Computed values

ZrSnSe₃ (zirconium tin selenide) (space group Pnma, No. 62) by r²SCAN+rVV10 -> B/G 1.65, longitudinal wave velocity 3.06 km s⁻¹, speed of sound (transverse waves) 1.77 km s⁻¹, Debye velocity 1.96 km s⁻¹, Θ_D 194 K, minimum lattice thermal conductivity 0.41 W/m-K